First-principles data

crystal	space group	system	method	remark	result
electron-attachment-induced cleavage of vapor-phase GeCl2I into neutral GeCl2 and the atomic iodine anion	-	-	CCSD(T)//ωB97X-D3(BJ)	not checked against measurements	thermochemical reaction threshold ΔE(0 K) -2.23 eV
gaseous [VH4]2	-	-	PBE0-D3(BJ)	a species has a lower, rearranged form	d_min(V-H), central atom to ligand 1.623 angstrom; maximum centre–ligand V–H bond distance 1.921 angstrom; intrinsic atomic orbital charge on the central V 0.84 e; Q_Bader of the central V 1.56 e; spacing between the two central atoms 2.610 angstrom
fourth transition state in the aqueous cleavage of the Sc-O bond of Sc(OH)2(H2O)-OSc(OH)2(H2O) (a cluster model of Sc2O3) by HF2⁻	-	3 further explicit waters, etchant at 1 mol/L, a path on which the metal first binds the new group; at this point: Sc-O breaks	B3LYP-D4/C-PCM	-	Sc–O distance to the leaving group 2.897 angstrom; imaginary-mode frequency ν_i (magnitude) 112 cm^-1
MgO	No. 225	N_i, charge state -1	GGA-PBEsol	-	distance between N and its nearest O neighbour 1.45 angstrom; d_N–Mg (2 nearest Mg) 1.91 angstrom; 3rd shortest N–Mg interatomic distance 2.03 angstrom; N–Mg distance (4th nearest Mg atom) 2.14 angstrom
non-crystalline InGaZnO4 formed by cooling at 270 kelvin per picosecond	-	O vacancy (charge +1; the missing O was bonded to 1 In, 1 Ga and 1 Zn; nearest metals Zn at 1.7 Å, Ga at 2.1 Å, In at 2.5 Å, Ga at 3.2 Å and Ga at 3.5 Å)	r²SCAN	not checked against measurements; a learned potential made the glass; this form is never the stable one in HSE06	standard deviation of the full EPR spectrum due to In, Ga and H hyperfine splittings 44.0 mT; standard deviation of the full EPR spectrum due to In, Ga and H hyperfine splittings excluding the largest-contributing nucleus 14.0 mT; effective fraction of the ~170-atom cell over which the spin is delocalised (participation ratio) 0.054
supported W_6 cluster on a single layer of WS2	-	lowest total energy among the structures sampled, no cluster-surface reaction	rev-vdW-DF2	the same calculation in r2SCAN+rVV10 missed its lab check; rests on an intact structure that is metastable against reacting with the surface	E_detach (one atom to an isolated adatom) 5.72 eV; fragmentation energy, N → 3 + 3 atoms, both fragments adsorbed 7.27 eV
HfF4(100)	-	reaction Hf* + 4 F* + 2 Ga(NMe2)3(g) → Hf vacancy + HfF2(NMe2)2(g) + 2 GaF(NMe2)2(g) at a top Hf atom (originally bonded to 6 F), 1.52 nm² cell	RPBE//r²SCAN+rVV10	r2SCAN+rVV10 missed its lab check on which materials etch	ΔE_overall per atom removed 1.42 eV
Ni on the Si site at the Σ11 (113)[1-10] symmetric tilt grain boundary in fluorite CoSi2	-	replacing silicon 1.4 Å from the grain-boundary plane, one solute atom for every 0.94 nm²	r²SCAN	not checked against measurements	segregation energy relative to a substitutional site in bulk CoSi2 (negative = favorable segregation) -0.62 eV
interstitial O2 molecule in a-InZnO with In:Zn = 1:1	-	site next to a void, relaxing at q = 0 to triplet O2 with no O–metal bonds	DD-PBE0	a learned potential made the glass; not checked against measurements, and a related check on crystals missed; one site in one model	(0/2-) defect level below the bottom of the conduction band 0.36 eV; (0/-) defect level below the bottom of the conduction band 0.25 eV; (-/2-) defect level below the bottom of the conduction band 0.47 eV
zinc-blende ZnS(110), with one H2S for each top Zn, a third of them split into SH and H	-	adsorbed product of the step S-H* + HfCl4 → S-HfCl3* + HCl, at a coverage of 0.82/nm²	r²SCAN on r²SCAN+rVV10 geometries	the surface is metastable, as it has a lower form; the product may have lower forms	E_vac(with adsorbate) − E_vac(without adsorbate) 0.69 eV
substitutional C at the Co site 0.2 Å below the Al/Co-terminated CoAl(110) surface	-	relaxed C position: off-site	RPBE on rescaled rev-vdW-DF2 geometries	the same calculation in rev-vdW-DF2 missed its lab check on pure metals	formation energy of substitutional C from gaseous CH4, yielding 2 H2(g) and ferromagnetic bulk Co 3.60 eV; energy change on moving the impurity to this site from an equivalent site 4.1 Å below the surface -1.94 eV
cyclo-CH(O)CH2CH2CHCHCH adsorbed on Mo(110)	-	-	rev-vdW-DF2	-	adsorbate net charge from Bader charge analysis -1.50 e; work function change upon adsorption at one adsorbate per 1.12 nm² -0.89 eV; highest harmonic wavenumber of the adsorbate 2983 cm^-1
unpassivated W(110) surface	-	reaction W(CO)6 → W(CO)5* + CO* (dissociative adsorption), surface cell area 1.13 nm²	transition-state theory on r²SCAN+rVV10	this method missed its lab check on barriers; a barrierless path may exist; a higher saddle may lie on the way; a lower path may exist; the saddle covers only a later part of the step	log10 k_IS→TS (k in s⁻¹, IS = start of the path) at 100 °C 9.6; log10 k_IS→TS (k in s⁻¹, IS = start of the path) at 200 °C 10.3; log10 k_IS→TS (k in s⁻¹, IS = start of the path) at 300 °C 10.7; log10 k_IS→TS (k in s⁻¹, IS = start of the path) at 400 °C 11.0
*SiHOH → *SiOH + *H over Ru(0001)	-	-	r²SCAN+rVV10//rev-vdW-DF2	not checked against measurements; a bond is so stretched that an adsorbate may be little more than its pieces	ΔE_r (each adsorbed species calculated separately) -0.15 eV
Rh	No. 225	Cl–vacancy complex, Cl coordination: 12 Rh, incl. E_f(vacancy), Cl source: HCl, H2 released	PBEsol on rescaled r²SCAN geometries	not checked against measurements	heat of solution without zero-point correction 3.79 eV; ΔE_sol (with r2SCAN ZPE correction) 3.76 eV
surface-fluorinated monoclinic ZrO2(-111) (F coverage: 18.0 atoms/nm²)	-	top Zr atom (originally bonded to already come out onto the surface, 6.4 Å from its site, and has 6 F) carrying 3 OCH3 (the surface has 3 F fewer), on a reconstructed surface, cell area 1.33 nm²	r²SCAN+rVV10	includes a rearrangement of the surface; the surface has many rebuilt forms, and lower ones may exist; the surface is metastable, as it has a lower form	QTAIM charge of the Zr atom 2.71 e; Σq_Bader over the ligands -1.71 e; outward movement of the Zr atom -2.68 angstrom; smallest bond length linking the zirconium atom to the surface 2.05 angstrom; number of unbroken bonds between the Zr atom and the surface 5